Computed values

aluminum nitride, Li_Al-Li_Al pair, charge -1, spin 1/2, about C1 symmetry, nucleus: N with 1 N at 1.40 Å, 1 Li at 1.95 Å and 2 Al at 1.95 Å, with the most spin by PBEsol on HSE06 geometries (remark: the ground state is unsure) => ¹⁴N isotropic hyperfine coupling constant 10.8 MHz, axial part b of the ¹⁴N hyperfine interaction (A∥ = a_iso + 2b) 20.7 MHz, e²Qq/h (¹⁴N) -4.10 MHz, Voronoi atomic spin population ρ 0.398 electrons
c-boron nitride, C_N-Be_B pair, charge -1, spin 1/2, about C3v symmetry, nucleus: N with 4 B at 1.55 to 1.59 Å, 2.45 Å from the atom with the most spin, mean of 3 alike by DD-PBE0 on HSE06 geometries => ¹⁴N isotropic hyperfine coupling constant 11.1 MHz, axial part b of the ¹⁴N hyperfine interaction (A∥ = a_iso + 2b) 2.79 MHz, e²Qq/h (¹⁴N) 0.08 MHz, Voronoi atomic spin population ρ 0.045 electrons
β-silicon nitride, point defect Pd_Si, charge -2, spin 1, about Cs symmetry, nucleus: N with 3 Si at 1.73 to 1.77 Å, 3.11 Å from the atom with the most spin by r2SCAN on HSE06 geometries (remark: in a test radical the isotropic part was over 25% off the all-electron value) => ¹⁴N isotropic hyperfine coupling constant 3.81 MHz, axial part b of the ¹⁴N hyperfine interaction (A∥ = a_iso + 2b) 0.64 MHz
gallium nitride, Zn_Ga-Al_Ga pair, charge 0, spin 1/2, about C1 symmetry, nucleus: N with 3 Ga at 1.95 Å and 1 Zn at 2.24 Å, with the most spin by DD-PBE0 on HSE06 geometries => ¹⁴N isotropic hyperfine coupling constant 19.0 MHz, axial part b of the ¹⁴N hyperfine interaction (A∥ = a_iso + 2b) 25.0 MHz, e²Qq/h (¹⁴N) 3.32 MHz, Voronoi atomic spin population ρ 0.518 electrons
alpha-aluminum oxide [R-3c], N_O-Cl_O pair, charge +1, spin 1/2, about C1 symmetry, nucleus: N with 4 Al at 1.91 to 2.02 Å, part of the defect and with the most spin by PBEsol on HSE06 geometries => ¹⁴N isotropic hyperfine coupling constant 17.9 MHz, axial part b of the ¹⁴N hyperfine interaction (A∥ = a_iso + 2b) 35.0 MHz, e²Qq/h (¹⁴N) 5.23 MHz, Voronoi atomic spin population ρ 0.738 electrons
cubic diamond (carbon), O_C-N_C pair, charge 0, spin 1/2, about Cs symmetry, nucleus: N with 3 C at 1.44 to 1.46 Å, part of the defect, 2.98 Å from the atom with the most spin by HSE06 hybrid DFT => ¹⁴N isotropic hyperfine coupling constant 3.21 MHz, axial part b of the ¹⁴N hyperfine interaction (A∥ = a_iso + 2b) 0.44 MHz, e²Qq/h (¹⁴N) -8.12 MHz, η_EFG 0.02, Voronoi atomic spin population ρ 0.005 electrons, s contribution to the site's PAW-sphere spin magnetisation 0.001 electrons
m-zirconium dioxide, N_O-Cl_O pair, charge +3, spin 1/2, on the O site with 3 Zr at a mean 2.09 Å and the O site with 3 Zr at a mean 2.09 Å, about C1 symmetry, nucleus: N with 1 O at 1.37 Å and 2 Zr at 2.15 to 2.26 Å, part of the defect and with the most spin by DD-PBE0 on HSE06 geometries => ¹⁴N isotropic hyperfine coupling constant 29.9 MHz, axial part b of the ¹⁴N hyperfine interaction (A∥ = a_iso + 2b) 38.9 MHz, e²Qq/h (¹⁴N) -6.72 MHz, Voronoi atomic spin population ρ 0.755 electrons
hexagonal germania, N_O-N_O pair, charge -1, spin 1/2, about C1 symmetry, nucleus: N with 2 Ge at 1.81 Å, part of the defect and with the most spin by DD-PBE0 on HSE06 geometries (remark: this charge is never the stable one) => ¹⁴N isotropic hyperfine coupling constant 30.0 MHz, axial part b of the ¹⁴N hyperfine interaction (A∥ = a_iso + 2b) 40.5 MHz, e²Qq/h (¹⁴N) -4.03 MHz, Voronoi atomic spin population ρ 0.879 electrons